DFT results

monoclinic HfO2 in P21/c, Ti on Hf's site next to interstitial N, net spin 1 μB at charge 0 and 0 μB at charge -1 by hybrid DFT (HSE06) (remark: one charge is never the lowest (negative U); such values missed their lab check) => full width at half maximum of the emission band at 0 K for electron capture at charge 0 0.56 eV